Formula  System  Theory  Remark  Result
low-density non-crystalline InGaZnO$_{4}$ (mass density 4.75 g/cm³)  O atom (neighbours Ga at 1.83 Å (which has 4 O), Zn at 2.00 Å (4 O), In at 2.08 Å (5 O)), no defects, quench #1, broadening = 1 eV, energy calibrated to expt. ZnO peak  r²SCAN with half a core hole  not checked against measurements; a learned potential made the glass  O K-edge absorption cross section at the 1st of 3 peaks 1.10 Mb; oxygen K-edge photoabsorption cross section at peak 2 of 3 0.79 Mb; O K-edge absorption cross section at the 3rd of 3 peaks 0.50 Mb
a-InGaZnO (In:Ga:Zn = 2:1:1)  O atom (neighbours Ga at 1.84 Å (which has 4 O), In at 2.10 Å (5 O), In at 2.17 Å (5 O)), no defects, quench #1, broadening = 1 eV, energy calibrated to expt. ZnO peak  LAK with a full core hole on r²SCAN geometries  not checked against measurements; a learned potential made the glass  O K-edge absorption cross section at the 1st of 2 peaks 1.09 Mb; oxygen K-edge photoabsorption cross section at peak 2 of 2 0.65 Mb
In$_{2}$O$_{3}$ in the amorphous state  O atom (neighbours In at 2.10 Å (which has 5 O), In at 2.25 Å (6 O), In at 2.25 Å (6 O), In at 2.30 Å (6 O)), no defects, quench #1, broadening = 1 eV, energy calibrated to expt. ZnO peak  LAK with a full core hole on r²SCAN geometries  not checked against measurements; a learned potential made the glass  O K-edge absorption cross section at the 1st of 2 peaks 1.04 Mb; oxygen K-edge photoabsorption cross section at peak 2 of 2 0.85 Mb
a-InGaZnO (In:Ga:Zn = 1:3:2)  O atom (neighbours Ga at 1.85 Å (which has 4 O), Ga at 1.85 Å (4 O), Zn at 1.89 Å (3 O); 2.84 Å from the defect) at an O vacancy (charge 0; the missing O was bonded to 2 Ga and 1 Zn; nearest metals Ga at 1.5 Å, Ga at 1.8 Å, Zn at 2.7 Å, Ga at 3.4 Å and Zn at 3.5 Å), 1 eV broadening, energies calibrated against the measured ZnO peak  LAK with a full core hole on r²SCAN geometries  not checked against measurements; a learned potential made the glass  O K-edge absorption cross section at the 1st of 2 peaks 1.38 Mb; oxygen K-edge photoabsorption cross section at peak 2 of 2 0.36 Mb
a-InGaZnO (In:Ga:Zn = 3:1:2)  O atom (neighbours In at 2.10 Å (which has 5 O), In at 2.19 Å (5 O), In at 2.20 Å (6 O), In at 2.22 Å (6 O)), no defects, quench #1, broadening = 1 eV, energy calibrated to expt. ZnO peak  r²SCAN with half a core hole  not checked against measurements; a learned potential made the glass  O K-edge absorption cross section at the 1st of 2 peaks 1.22 Mb; oxygen K-edge photoabsorption cross section at peak 2 of 2 0.92 Mb
a-InGaZnO (In:Ga:Zn = 2:1:2)  O atom (neighbours Ga at 1.88 Å (which has 4 O), Zn at 2.07 Å (4 O), In at 2.25 Å (6 O), In at 2.37 Å (5 O); 2.31 Å from the defect) at an O vacancy (charge +2; the missing O was bonded to 2 In and 1 Zn; nearest metals In at 2.1 Å, In at 2.4 Å, Zn at 2.7 Å, Ga at 3.1 Å and Zn at 3.4 Å), 1 eV broadening, energies calibrated against the measured ZnO peak  r²SCAN with a full core hole  not checked against measurements; a learned potential made the glass  O K-edge absorption cross section at the 1st of 3 peaks 1.06 Mb; oxygen K-edge photoabsorption cross section at peak 2 of 3 1.05 Mb; O K-edge absorption cross section at the 3rd of 3 peaks 0.31 Mb
a-InGaZnO (In:Ga:Zn = 1:1:4)  O atom (neighbours Ga at 1.86 Å (which has 4 O), Zn at 2.07 Å (4 O), Zn at 2.09 Å (4 O), In at 2.19 Å (5 O); 2.15 Å from the defect) at an O vacancy (charge 0; the missing O was bonded to 1 In, 1 Ga and 1 Zn; nearest metals In at 1.9 Å, Zn at 2.0 Å, Ga at 2.0 Å, Zn at 3.2 Å and Zn at 3.3 Å), 1 eV broadening, energies calibrated against the measured ZnO peak  r²SCAN with a full core hole  not checked against measurements; a learned potential made the glass; it may ionize in a larger cell  O K-edge absorption cross section at the 1st of 3 peaks 1.09 Mb; oxygen K-edge photoabsorption cross section at peak 2 of 3 0.62 Mb; O K-edge absorption cross section at the 3rd of 3 peaks 0.64 Mb
a-InGaZnO (In:Ga:Zn = 1:1:2)  O atom (neighbours Ga at 1.89 Å (which has 5 O), Zn at 1.97 Å (4 O), Zn at 2.08 Å (5 O), In at 2.18 Å (5 O)), no defects, quench #4, broadening = 1 eV, energy calibrated to expt. ZnO peak  r²SCAN with a full core hole  not checked against measurements; a learned potential made the glass  O K-edge absorption cross section at the 1st of 4 peaks 0.86 Mb; oxygen K-edge photoabsorption cross section at peak 2 of 4 0.81 Mb; O K-edge absorption cross section at the 3rd of 4 peaks 0.88 Mb; absolute height of the 4th of 4 oxygen K-edge XAS peaks 0.75 Mb
a-InGaZnO (In:Ga:Zn = 4:1:1)  O atom (neighbours Ga at 1.83 Å (which has 5 O), Zn at 1.94 Å (5 O), Zn at 2.10 Å (5 O), In at 2.17 Å (6 O)), no defects, quench #2, broadening = 1 eV, energy calibrated to expt. ZnO peak  LAK with a full core hole on r²SCAN geometries  not checked against measurements; a learned potential made the glass  O K-edge absorption cross section at the 1st of 3 peaks 0.84 Mb; oxygen K-edge photoabsorption cross section at peak 2 of 3 0.78 Mb; O K-edge absorption cross section at the 3rd of 3 peaks 0.86 Mb
a-InGaZnO (In:Ga:Zn = 4:2:3)  O atom (neighbours Ga at 1.86 Å (which has 4 O), Ga at 1.90 Å (4 O), In at 2.18 Å (5 O); 2.46 Å from the defect) at an O vacancy (charge 0; the missing O was bonded to 3 In; nearest metals In at 1.6 Å, In at 2.0 Å, In at 2.2 Å, Ga at 3.0 Å and Zn at 3.2 Å), 1 eV broadening, energies calibrated against the measured ZnO peak  r²SCAN with half a core hole  not checked against measurements; a learned potential made the glass  O K-edge absorption cross section at the 1st of 3 peaks 0.99 Mb; oxygen K-edge photoabsorption cross section at peak 2 of 3 1.25 Mb; O K-edge absorption cross section at the 3rd of 3 peaks 0.43 Mb
a-InGaZnO (In:Ga:Zn = 1:3:6)  O atom (neighbours Zn at 1.89 Å (which has 4 O), Zn at 1.96 Å (4 O), In at 2.05 Å (6 O)), no defects, quench #4, broadening = 1 eV, energy calibrated to expt. ZnO peak  LAK with a full core hole on r²SCAN geometries  not checked against measurements; a learned potential made the glass  O K-edge absorption cross section at the 1st of 2 peaks 0.97 Mb; oxygen K-edge photoabsorption cross section at peak 2 of 2 0.86 Mb
amorphous indium gallium oxide with an atomic In:Ga ratio of 1:1  O atom (neighbours Ga at 1.80 Å (which has 4 O), Ga at 1.96 Å (5 O), In at 2.05 Å (7 O)), no defects, quench #1, broadening = 1 eV, energy calibrated to expt. ZnO peak  r²SCAN with a full core hole  not checked against measurements; a learned potential made the glass  O K-edge absorption cross section at the 1st of 3 peaks 1.10 Mb; oxygen K-edge photoabsorption cross section at peak 2 of 3 0.67 Mb; O K-edge absorption cross section at the 3rd of 3 peaks 0.80 Mb
amorphous Ga2O3  O atom (neighbours Ga at 1.83 Å (which has 4 O), Ga at 1.88 Å (4 O), Ga at 2.01 Å (5 O)), defect-free, quenched sample 4, 1 eV broadening, energy scale calibrated to ZnO's measured peak  r²SCAN with a full core hole  not checked against measurements; a learned potential made the glass  O K-edge absorption cross section at the 1st of 3 peaks 1.52 Mb; oxygen K-edge photoabsorption cross section at peak 2 of 3 0.85 Mb; O K-edge absorption cross section at the 3rd of 3 peaks 0.58 Mb
amorphous In-Ga-Zn oxide (In:Ga:Zn = 3:1:1)  O atom (neighbours Ga at 1.80 Å (which has 4 O), In at 2.06 Å (4 O), Zn at 2.06 Å (5 O); 3.22 Å from the defect) at an O vacancy (charge 0; the missing O was bonded to 3 In and 1 Ga; nearest metals Ga at 1.6 Å, In at 1.8 Å, In at 2.4 Å, In at 2.7 Å and In at 3.4 Å), 1 eV broadening, energy scale calibrated to ZnO's measured peak  r²SCAN with a full core hole  not checked against measurements; a learned potential made the glass  O K-edge absorption cross section at the 1st of 3 peaks 0.98 Mb; oxygen K-edge photoabsorption cross section at peak 2 of 3 0.62 Mb; O K-edge absorption cross section at the 3rd of 3 peaks 0.52 Mb
a-InGaZnO (In:Ga:Zn = 10:1:1)  O atom (of a hydroxyl; neighbours In at 2.10 Å (which has 6 O), In at 2.20 Å (6 O), In at 2.27 Å (6 O); H at 1.037 Å; 1.04 Å from the defect) at interstitial H (charge +1; as a hydroxyl; nearest metals In at 2.5 Å, In at 2.6 Å, In at 2.8 Å, In at 2.9 Å and In at 2.9 Å), 1 eV broadening, energies calibrated against the measured ZnO peak  r²SCAN with half a core hole  not checked against measurements; a learned potential made the glass; the structure isn't a minimum in HSE06; includes a lasting rearrangement of the glass  O K-edge absorption cross section at the 1st of 2 peaks 0.62 Mb; oxygen K-edge photoabsorption cross section at peak 2 of 2 1.52 Mb
amorphous indium zinc oxide with an atomic In:Zn ratio of 1:1  O atom (neighbours Zn at 1.87 Å (which has 4 O), Zn at 2.00 Å (4 O), In at 2.23 Å (5 O), In at 2.40 Å (6 O)), no defects, quench #1, broadening = 1 eV, energy calibrated to expt. ZnO peak  r²SCAN with a full core hole  not checked against measurements; a learned potential made the glass  O K-edge absorption cross section at the 1st of 5 peaks 0.93 Mb; oxygen K-edge photoabsorption cross section at peak 2 of 5 0.89 Mb; O K-edge absorption cross section at the 3rd of 5 peaks 0.86 Mb; absolute height of the 4th of 5 oxygen K-edge XAS peaks 0.44 Mb; absolute height of the 5th of 5 oxygen K-edge XAS peaks 0.48 Mb